Simulation summary

PET-OMAD-S (machine-learned potential) run on CaAuAs [P63mc] finished: C44 = 25.45 GPa, Hill-averaged Poisson ratio = 0.284, longitudinal acoustic velocity (polycrystalline average) = 3.645 km s⁻¹, polycrystalline transverse sound velocity = 2.003 km s⁻¹, Debye temperature Θ_D from the average sound velocity = 238.1 K